DFT results

When a neutral V vacancy in V4Al23 in P63/mmc (site 2a at 0 0 0, V-rich) is calculated with DFT (r2SCAN), the unrelaxed formation energy is 2.36 eV and the change of net moment is 0.0 μB.
We ran DFT (r2SCAN) on the point defect V$_{\mathrm{Zn}}^{0}$ in AlZn$_2$O$_2$N in Cmc2$_1$ (Zn-rich) and found that its unrelaxed formation energy is 5.87 eV and its change of net moment is 2 μB.